First-principles data

crystal  case  functional  remark  lower limit of log10 of the uptake rate on TiN(100) over that on SiO2 (250 °C)  lower limit of log10 of the uptake rate on TiN(100) over that on SiO2 (350 °C)  upper limit of log10 of the uptake rate on TiN(100) over that on SiO2 (250 °C)  upper limit of log10 of the uptake rate on TiN(100) over that on SiO2 (350 °C)
bare TiN(100) versus amorphous SiO2 with 4.1 OH per nm²  initial uptake of tricarbonyl(trimethylenemethane)ruthenium after the inhibitor aniline (100 Pa; a full layer wherever it stays), precursor at 10 Pa  transition-state theory on rev-vdW-DF2//r2SCAN+rVV10 (no better than guessing on published processes)  this method missed its lab check on sticking probabilities; first steps on ideal surfaces, not a film's selectivity; one patch of a glass that a learned potential made; the limits are for a further step that takes 1 s or no time; the reference surface relaxed to a lower form; the slab has a lower form; this approach missed its lab check on selectivity; uptake on TiN(100) is rough  -43.4  -36.6  -41.1  -32.6